DFT results

crystal & symmetry & method & result \\
\hline
Mg2Zr2Ga intermetallic & I4/mmm & PBEsol & elastic stiffness c33 112.1 GPa; elastic stiffness c44 60.21 GPa; Poisson's ratio (Voigt–Reuss–Hill average) 0.286; longitudinal sound speed in the polycrystalline material 4.891 km s⁻¹; transverse wave speed cT in a polycrystalline solid 2.678 km s⁻¹; Debye temperature from elastic wave velocities 325.1 K \\
titanium tin selenide (TiSn2Se6) & R-3 & rVV10 & elastic stiffness c33 38.58 GPa; elastic stiffness c44 4.69 GPa; Poisson's ratio (Voigt–Reuss–Hill average) 0.360 \\
CaSc2Au3 intermetallic & P4/mmm & PBEsol & elastic stiffness c33 140.9 GPa; elastic stiffness c44 35.08 GPa; Poisson's ratio (Voigt–Reuss–Hill average) 0.326; longitudinal sound speed in the polycrystalline material 3.735 km s⁻¹; transverse wave speed cT in a polycrystalline solid 1.899 km s⁻¹; Debye temperature from elastic wave velocities 232.8 K \\
lithium magnesium phosphide (LiMgP) & R-3m & PBEsol+D3(BJ) & elastic stiffness c33 107.4 GPa; elastic stiffness c44 38.37 GPa; Poisson's ratio (Voigt–Reuss–Hill average) 0.204; longitudinal sound speed in the polycrystalline material 7.502 km s⁻¹; transverse wave speed cT in a polycrystalline solid 4.573 km s⁻¹; Debye temperature from elastic wave velocities 582.1 K \\
CaGaMgO6Pt & R3 & PBEsol & elastic stiffness c33 201.0 GPa; elastic stiffness c44 70.29 GPa; ω_max(Γ) of the simulation cell 698.0 cm⁻¹; ΔH_mix relative to Mg2PtGaO6 (R3) and Ca2PtGaO6 (R3) 39.07 meV atom⁻¹; Poisson's ratio (Voigt–Reuss–Hill average) 0.333; longitudinal sound speed in the polycrystalline material 6.285 km s⁻¹ \\
vanadium cobalt selenide (V6CoSe2) & P-62m & PBEsol & elastic stiffness c33 262.9 GPa; elastic stiffness c44 60.95 GPa; Poisson's ratio (Voigt–Reuss–Hill average) 0.343; longitudinal sound speed in the polycrystalline material 6.229 km s⁻¹; transverse wave speed cT in a polycrystalline solid 3.043 km s⁻¹; Debye temperature from elastic wave velocities 430.8 K \\
HfTi2SnC4 & P3m1 & PBEsol & elastic stiffness c33 166.5 GPa; elastic stiffness c44 58.42 GPa; Poisson's ratio (Voigt–Reuss–Hill average) 0.351; longitudinal sound speed in the polycrystalline material 5.830 km s⁻¹; transverse wave speed cT in a polycrystalline solid 2.796 km s⁻¹; Debye temperature from elastic wave velocities 388.0 K \\
Ta2TiRh9 intermetallic & P-3m1 & PBEsol & elastic stiffness c33 553.2 GPa; elastic stiffness c44 146.2 GPa; Poisson's ratio (Voigt–Reuss–Hill average) 0.257; longitudinal sound speed in the polycrystalline material 6.170 km s⁻¹; transverse wave speed cT in a polycrystalline solid 3.527 km s⁻¹; Debye temperature from elastic wave velocities 483.4 K \\
Ti4AuAg intermetallic & P4/mmm & PBEsol & elastic stiffness c33 169.2 GPa; elastic stiffness c44 87.77 GPa; intraband plasma frequency ωp (isotropic average) 3.675 eV; ħω_p,ab 3.619 eV; unscreened plasma frequency along c 3.783 eV; ρ × λ (directional average) 16.12 10⁻¹⁶ Ω m² \\
BrCaCl2SbSr2 & P4/mmm & PBEsol+D3 & elastic stiffness c33 97.78 GPa; elastic stiffness c44 12.03 GPa; ω_max(Γ) of the simulation cell 251.9 cm⁻¹; Poisson's ratio (Voigt–Reuss–Hill average) 0.251; longitudinal sound speed in the polycrystalline material 4.083 km s⁻¹; transverse wave speed cT in a polycrystalline solid 2.355 km s⁻¹ \\
lutetium indium gallium nitride (LuIn3GaN5) & R3m & PBEsol & elastic stiffness c33 259.5 GPa; elastic stiffness c44 35.97 GPa; Poisson's ratio (Voigt–Reuss–Hill average) 0.340; longitudinal sound speed in the polycrystalline material 5.278 km s⁻¹; transverse wave speed cT in a polycrystalline solid 2.596 km s⁻¹; Debye temperature from elastic wave velocities 353.2 K \\
strontium zinc antimonide (SrZnSb) & P63/mmc & PBEsol & elastic stiffness c33 59.10 GPa; elastic stiffness c44 29.94 GPa; intraband plasma frequency ωp (isotropic average) 4.021 eV; ħω_p,ab 4.577 eV; unscreened plasma frequency along c 2.572 eV; ρ × λ (directional average) 18.55 10⁻¹⁶ Ω m² \\
C2InSbV4 & P-6m2 & PBEsol & elastic stiffness c33 269.9 GPa; elastic stiffness c44 88.11 GPa; Poisson's ratio (Voigt–Reuss–Hill average) 0.275; longitudinal sound speed in the polycrystalline material 5.864 km s⁻¹; transverse wave speed cT in a polycrystalline solid 3.268 km s⁻¹; Debye temperature from elastic wave velocities 459.3 K \\
Al2CuNiTi2Zn2 & P-4m2 & PBEsol & elastic stiffness c33 174.1 GPa; elastic stiffness c44 90.69 GPa; Poisson's ratio (Voigt–Reuss–Hill average) 0.327; longitudinal sound speed in the polycrystalline material 5.873 km s⁻¹; transverse wave speed cT in a polycrystalline solid 2.976 km s⁻¹; Debye temperature from elastic wave velocities 416.3 K \\
Ir3PtCu4 intermetallic & P4/mmm & PBEsol & elastic stiffness c33 262.8 GPa; elastic stiffness c44 111.3 GPa; Poisson's ratio (Voigt–Reuss–Hill average) 0.359; longitudinal sound speed in the polycrystalline material 4.663 km s⁻¹; transverse wave speed cT in a polycrystalline solid 2.185 km s⁻¹; Debye temperature from elastic wave velocities 311.6 K \\
Cd3Mg2Se2Te3 & R3m & PBEsol & elastic stiffness c33 68.36 GPa; elastic stiffness c44 11.28 GPa; Poisson's ratio (Voigt–Reuss–Hill average) 0.358; longitudinal sound speed in the polycrystalline material 3.498 km s⁻¹; transverse wave speed cT in a polycrystalline solid 1.647 km s⁻¹; Debye temperature from elastic wave velocities 175.3 K \\